Calculated properties

| Compound | Space group | Case | Method | Remark | Result |
|---|---|---|---|---|---|
| bulk ZrF4 | C2/c | etch reaction ZrF4(s) + 3 HNMe2(g) → ZrF(NMe2)3(g) + 3 HF(g) | RPBE//r2SCAN+rVV10 | only r2SCAN+rVV10 has a lab check's verdict | overall reaction energy per atom removed 4.22 eV |
| bare (111)-oriented rhodium surface | - | Zn atom (bonded to 3 Rh of the surface) of the adsorbed product of the step ZnEt* → Zn* + Et* (earlier: ZnEt2 dissociates at its bond to Et), adsorbed at a surface density of 1.01 × 10¹⁴ per cm² | RPBE ΔSCF on r2SCAN+rVV10 geometries | not checked against measurements; the product may have lower forms | work-function-corrected Zn 2p3/2 core-level shift relative to Zn bonded to 2 C in gaseous ZnEt2 (adsorbate-free surface Φ added) -2.26 eV |
| aqueous cleavage of the Si-O bond of Si(OH)3-OH by water (helped by H2PO4⁻) | - | microsolvated by 3 extra waters, 1 mol/L etchant, associative route | r2SCAN-D4/SMD//B3LYP-D4 | this method missed its lab check; the change with temperature is unreliable | log10 of the reaction rate per bond in 1/s from the Eyring equation at 80 °C with 1 M etchant 3.5; log10 of the reaction rate per bond in 1/s from the Eyring equation at 160 °C with 1 M etchant 3.5 |
| Re | P63/mmc | Ge migration by the vacancy mechanism, on Re's site, paired with a vacancy of Re | optB86b-vdW on r2SCAN geometries | not checked against measurements | activation energy for migration in three dimensions 1.73 eV; highest saddle-point energy for solute jumps, relative to the most stable solute–vacancy pair 0.75 eV; solute–vacancy binding enthalpy at 0 K (positive when the pair is bound) 0.40 eV |
| gaseous Ru(C2H5)Cl2I(CO)2 | - | - | ωB97X-D3(BJ) | a species has a lower, rearranged form | dipole moment 5.22 D |
| amorphous In-Ga mixed oxide with a molar In-to-Ga ratio of 1:2 | - | O atom (bonded to 1 In and 3 Ga; to 1 In and 2 Ga without the defect; 2.40 Å from the defect) at an O vacancy with one H 2.7 Å away (charge -1; as H on metal; the missing O was bonded to 1 In and 2 Ga; the metals nearest to the vacant site are Ga at 0.8 Å, In at 2.3 Å, Ga at 2.8 Å, Ga at 3.2 Å and Ga at 3.5 Å) | r²SCAN | not checked against measurements; a learned potential made the glass; metals trap two of the electrons, and in HSE06 such forms are almost never as stable as charge +1; without the cell's charged background, about 0.2 eV higher per unit of positive charge; with the core hole its sign may differ | O 1s binding energy shift in the initial-state approximation, relative to the O mean in the pristine film -0.03 eV; change in the atom's initial-state O 1s binding energy on introducing the defect 0.20 eV |
| formation of CoH(CH2CHCH2)(CH3)(CO)2 from Co(CH2CHCH2)(CO)2 and CH4 by gas-phase oxidative addition | - | - | transition-state theory with Eckart tunneling on ωB97M-V//ωB97X-D3(BJ) | this method missed its lab check on rates; may be far slower at low pressure | log10 of the fraction of collisions leading to reaction at 100 °C (high-pressure limit) -21.6; log10 of the fraction of collisions leading to reaction at 200 °C (high-pressure limit) -17.9; log10 of the fraction of collisions leading to reaction at 300 °C (high-pressure limit) -15.5; log10 of the fraction of collisions leading to reaction at 400 °C (high-pressure limit) -13.8 |
| (101)-oriented α-cristobalite SiO2 with a single-silanol surface concentration of 4.9 × 10¹⁴ cm⁻² | - | C atom (in CH2Zn; bonded to 2 H and Zn) of the adsorbed product of the step O-ZnMe* + H → O-Zn(CH2)* + H2 (earlier: ZnMe2 binds at O-H and loses Me as CH4), adsorbed at a surface density of 0.61 × 10¹⁴ per cm² | r2SCAN+rVV10 | the product may have lower forms | bonded C–H distance 1.09 Å; bonded C–Zn distance 1.87 Å; z − z(top heavy atom of the adsorbate-free surface) 2.4 Å |
| adsorbed CH3N(CH3)CH2CH2NCH2 on Al-terminated NiAl(100) | - | - | RPBE//rev-vdW-DF2 | the same calculation in rev-vdW-DF2 missed its lab check | binding energy to the surface (negative if bound) -1.82 eV; formation energy E_f with respect to gaseous CH4, NH3 and H2 5.39 eV |
| bare TiN(100) | - | Se atom (bonded to 2 H, and to Ti of the surface) of intact adsorbed H2Se, coverage 0.86 per nm² | PBEsol ΔSCF on r2SCAN+rVV10 geometries | its lab check passed, but had no case like this; its calibration, in a metal, may not carry over | BE(Se 3d5/2) relative to the Fermi edge with single-line experimental calibration 56.57 eV |
| product complex (PC) for the ligand exchange Al(C2H5)3(g) + SiCl(CH3)3(g) → Al(C2H5)2Cl(g) + Si(CH2CH3)(CH3)3(g) | - | multiplicity = 1 | ωB97X-D3(BJ) | - | r(Al–C) of the scissile bond 2.58 Å; Mayer bond order for the aluminum–carbon bond that undergoes cleavage in the reaction 0.24; r(Si–Cl) of the scissile bond 4.43 Å; Mayer bond order for the silicon–chlorine bond that undergoes cleavage in the reaction 0.00; d(Al–Cl) for the bond formed by the reaction 2.14 Å; Mayer bond order of the Al–Cl bond formed in the reaction 1.09 |
| monoclinic HfO2 | P21/c, no. 14 | Ti–Zr defect pair (Ti_Hf–Zr_Hf), charge -2, spin 1, about C1 symmetry, nucleus: Ti with 7 O at 2.14 to 2.34 Å, part of the defect and with the most spin | PBEsol on HSE06 geometries | - | site spin magnetisation (Voronoi-cell integration) 1.370 electrons |
| H interstitial defect in amorphous Ga2O3 | - | sample-averaged | HSE06 (relaxed in HSE06) + transition-state theory with r2SCAN prefactors | a learned potential made the glass; the activation energy is too high, to judge by measurements | lg(D / cm² s⁻¹) at 100 °C, Fermi level at EC, with trapping at charge -1 -20.6; lg(D / cm² s⁻¹) at 200 °C, Fermi level at EC, with trapping at charge -1 -16.5; lg(D / cm² s⁻¹) at 300 °C, Fermi level at EC, with trapping at charge -1 -13.8; lg(D / cm² s⁻¹) at 400 °C, Fermi level at EC, with trapping at charge -1 -12.0 |
| amorphous In-Zn mixed oxide with a molar In-to-Zn ratio of 5:1 | - | O atom (bonded to 4 In; 2.95 Å from the defect) at an O vacancy (charge 0; the missing O was bonded to 3 In; nearest metals In at 1.8 Å, In at 1.9 Å, In at 2.2 Å, Zn at 3.4 Å and Zn at 3.5 Å) | HSE06 on r2SCAN geometries | such values missed their lab check; a learned potential made the glass; it may ionize in a larger cell; includes a lasting rearrangement of the glass | ¹⁷O C_Q -2.91 MHz |
| second transition state in the aqueous oxidation of the Ge-Ge bond of GeH(OH)2-GeH3 (a cluster model of germanium) by H2O2 with HCl | - | 3 further explicit waters, etchant at 1 mol/L, its parts already together, multistep oxidation; at this point: Ge-O forms, Ge-Ge breaks, O-O breaks and H transfer | B3LYP-D4/C-PCM | - | germanium–germanium separation along the bond to the leaving group 2.600 Å; absolute value of the imaginary frequency 537 1/cm |
| initial complex formed between CoCl2 and H2O2 in the gas phase before protolytic cleavage to Co(OOH)Cl and HCl | - | quartet PES | ωB97X-D3(BJ) | - | d(H–Cl) for the bond formed by the reaction 2.27 Å; Mayer bond order of the H–Cl bond formed in the reaction 0.10 |
| rutile TiO2 | P42/mnm | F on O's site next to Mg on Ti's site, charge -1 | r²SCAN | - | net Bader charge of one oxygen atom located 2.1 Å from the centre of the defect -1.19 e; avg. Bader charge (2 O sites, 2.3 Å from defect center) -1.17 e; net Bader charge of one oxygen atom located 2.4 Å from the centre of the defect -1.18 e; net Bader charge of one titanium atom located 2.4 Å from the centre of the defect 2.33 e; net Bader charge of one titanium atom located 2.9 Å from the centre of the defect 2.33 e; avg. Bader charge (5 O sites, 3.0 Å from defect center) -1.18 e |
| β-Si3N4(0001) with 6.0 NH2 and 6.0 NH per nm² | - | band of the symmetric C-H stretch of CH3 bonded to C (6 modes per cell) at the reacting site after the step N-H* + Mo(NtBu)2(NMe2)2 → N-Mo(NtBu)2(NMe2)* + HNMe2, 1.5 nm² cell | r2SCAN+rVV10 | the product may have lower forms | ⟨d⟩ of the stretching bonds 1.094 Å; Cartesian harmonic force constant k coupling the two atoms along their bond 29.7 eV/Å² |
| interstitial O near the interface of HfO2/SiO2 on Si(001) | - | 1.6 Å into the amorphous HfO2 from interface 2, the first interface of SiO2 with HfO2, bonded to 4 Hf at charge -2, Fermi level at the VBM of Si, against O2 molecules | r²SCAN | one site in one model; not checked against measurements | defect formation energy E_f for q = -2 -3.12 eV |
| oxidation by aqueous H2O2 of the Si–Si bond in silicon modeled as a Si(SiH3)(OH)2–SiH3 cluster | - | etchant 1 mol/L, concerted oxidation, no added explicit water molecules | ωB97M-V/C-PCM//B3LYP-D4 | this method missed its lab check; probably too high, as this functional overestimates saddles with a long O-O bond | Gibbs free energy of activation from the separated reactants, 2 × Si–O formed, Si–Si and O–O broken, H transferred, T = 25 °C 136.3 kJ mol⁻¹ |
| zinc-blende SiGe | - | substitutional Re impurity at the Si site (Re_Si), ordered alloy, ground-state structure in each charge state | HSE | not checked against measurements | relaxation volume (charge state -1, electron reservoir at the VBM) 2.9 Å^3; relaxation volume ΔV_rel of the -1 charge state, Fermi energy at the conduction band edge 5.7 Å^3; slope of defect formation energy vs. (001) biaxial tensile strain, charge state -1, Fermi level at VBM -20 meV/%; dE^f/dε under [110] uniaxial tension, charge state -1, EF = EV -9 meV/% |
| reaction Ru(EtCp)(dmpd)* → Ru(CH3C(CH)CHC(CH2)CH3)(EtCp)* + H* on Ru(10-15) precovered with 5.9 CO per nm² | - | 1.69 nm² cell, dmpd: 2,4-dimethylpentadienyl | harmonic transition-state theory on r2SCAN+rVV10//rev-vdW-DF2 | the same calculation in rev-vdW-DF2 missed its lab check on clean surfaces' barriers; the barrier may be too high, as the path starts above the reactants' lowest state; any barrier to entering the layer is left out; may be too fast, as any rise to the separated fragments isn't counted | log10 γ (reaction probability per gas-phase collision with the surface, no blocking by the layer, 300 °C) 0.0 |
| wurtzite InN | P63mc, no. 186 | substitutional W impurity at the In site (W_In), charge state +3 | r²SCAN | - | W–N distance to the 4 nearest N neighbors 1.90 Å; spring constant along the W–N axis for each of the 4 nearest N atoms 19.9 eV/Å² |
| amorphous SiO2 on amorphous InGaZnO4 (model 2) | - | Si atom (bonded to 4 O at 1.59 to 1.68 Å; 2.8 Å from the defect's centre; 3.6 Å into the amorphous SiO2 from the interface) at an O vacancy (charge +2; 2.9 Å into the amorphous SiO2 from the interface) in a stack | HSE | one small model of the interface; includes a wider rearrangement of the stack; atoms move off their sites | ground-state intrinsic atomic orbital (IAO) charge on the silicon atom 1.84 e |
| the gas-phase ligand exchange PtH2F4 + SiH4 → PtH3F3 + SiH3F | - | - | ωB97X-D3(BJ) | - | length of the newly formed Si–F bond in the second product 1.61 Å; Mayer bond order (MBO) of the newly formed Si–F bond in the second product 1.06; net charge on Si in the second product from Hirshfeld population analysis 0.43 e |
| amorphous In-Ga mixed oxide with a molar In-to-Ga ratio of 1:5 | - | Ga atom (bonded to 4 O; to 5 O without the defect; 2.26 Å from the defect) at an O vacancy (charge 0; the missing O was bonded to 1 In and 2 Ga; nearest metals Ga at 1.5 Å, In at 1.8 Å, Ga at 2.3 Å, Ga at 3.2 Å and Ga at 3.4 Å) | LAK on r2SCAN geometries | such values missed their lab check; a learned potential made the glass | ⁷¹Ga quadrupole coupling C_Q (eQV_zz/h) 22.8 MHz |
| hydroxylated hexagonal La2O3(0001), with 10.0 OH per nm² | - | band of the bend of OH bonded to three La (the 2nd highest in wavenumber of 3 such; one mode per cell) at the reacting site before the step O-HfCl3* + H2O → O-HfCl2(OH)* + HCl (earlier: HfCl4 binds at O-H and loses Cl as HCl), 1.2 nm² cell | GGA-PBEsol | such values missed their lab check in r2SCAN+rVV10; one of several forms of this termination; less sure, as it couples to atoms that were held | ν̃_harm 628 1/cm |
| S on Si's site near the interface of pseudomorphic Si0.75Ge0.25 on Si(001) | - | at a depth of 3.3 Å in the Si0.75Ge0.25 from interface 1 | HISS | one site in one model; the same calculation in HSE06 missed its lab check | +2/+1 CTL relative to the Si0.75Ge0.25 VBM 0.35 eV; +1/0 CTL relative to the Si0.75Ge0.25 VBM 1.03 eV |
| amorphous oxide with a metal composition of In:Ga:Zn = 1:4:1 | - | O atom (bonded to 3 Ga and 1 Zn; 3.33 Å from the defect) at an O vacancy holding one H (charge -1; as H on metal; the missing O was bonded to 2 Ga; nearest metals Ga at 1.9 Å, Ga at 2.3 Å, Zn at 2.6 Å, Ga at 2.9 Å and Zn at 3.0 Å) | LAK on r2SCAN geometries | such values missed their lab check; a learned potential made the glass; metals trap two of the electrons, and in HSE06 such forms are almost never as stable as charge +1 | ¹⁷O C_Q -4.14 MHz |
| diamond cubic Si | - | Pt–Te defect pair (Pt_Si–Te_Si), total magnetization (μB): 1 for q = +1, 0 for q = 0 | HISS | the spin is unsure; such barriers missed their lab check, and real ones can be far lower | ΔEb for e⁻ capture (Marcus), initial charge state +1 0.25 eV; Marcus barrier for hole capture in charge state 0 0.48 eV |
| the aqueous cleavage of the Ge-O bond of GeH2(GeH3)-OH (a cluster model of germanium) by HF | - | 3 further explicit waters, etchant at 1 mol/L, associative path | ωB97M-V/SMD//B3LYP-D4 | this method missed its lab check | Gibbs free energy of the product complex relative to the separated reactants at 25 °C 11.3 kJ mol⁻¹ |
| amorphous In-Ga-Zn oxide (In:Ga:Zn = 5:1:6) | - | H atom (of a hydroxyl; nearest O at 0.970 and 2.19 Å; its O has Zn at 2.04 Å (which has 4 O), Zn at 2.22 Å (5 O), In at 2.52 Å (6 O)) at interstitial H (charge +1; as a hydroxyl; nearest metals Zn at 2.4 Å, Ga at 2.6 Å, Zn at 2.6 Å, Zn at 2.7 Å and In at 2.8 Å) | LAK on r2SCAN geometries | such values missed their lab check, which had only other elements; a learned potential made the glass | ²H quadrupole coupling C_Q (eQV_zz/h) 0.289 MHz; electric field gradient asymmetry parameter 0.03 |